In₂AlAs₃ in No. 119
functional: r²SCAN+D3(BJ)
calculated band gap: 0.78 eV

MgGa2O4 in I41/amd, Cu substituting for Mg, 1 in 4
functional: GGA-PBE
net spin magnetic moment per cell: 1 μB
highest spin magnetic moment among all atomic sites: 0.602 μB

Ba2Ag2CS in P-6m2, (11-20) surface, 8.5 Å film
functional: GGA-PBEsol
workfunction: 3.19 eV

Au in Fm-3m, Fe substituting for Au, 1 in 27
functional: GGA-PBEsol
remark: doubtful
density of states within about 0.4 eV of the Fermi energy: 0.384 states/eV per atom

Mo3ReS8 in Pmm2, I substituting for S (site 1 of 4), 1 in 16
functional: PBE+D3(BJ)
remark: doubtful
density of states within about 0.4 eV of the Fermi energy: 0.196 states/eV per atom

CuPt-ordered GaAs₀.₅Sb₀.₅ in No. 160, Al_Ga center (next to 3 As and 1 Sb), 1-in-14 replacement
functional: MACE-MPA-0 (machine-learned potential)
substitution energy E_sub: -0.22 eV

Pb2SeTe in R-3m, neutral Te interstitial, 28-atom cell, from the pure elements
functional: GGA-PBE
remark: doubtful: it includes the strain energy of another functional's geometry
ΔEf: 2.66 eV

ordered AlP₀.₈As₀.₂ in No. 82
functional: GGA-PBE
E_f: -0.60 eV atom⁻¹